Computed values

Ni6Si2B [#189], (11-21) face, no spin by r2SCAN => specific surface energy 2.09 J/m^2
BaTiW29Al4Ge2B32 [#65], (001) face by r2SCAN => specific surface energy 0.86 J/m^2
NaTl5Sr9O12 [#157], (11-24) face by r2SCAN+rVV10 => specific surface energy 0.57 J/m^2
Si2BC2P [#36], (010) face by r2SCAN+rVV10 => specific surface energy 2.45 J/m^2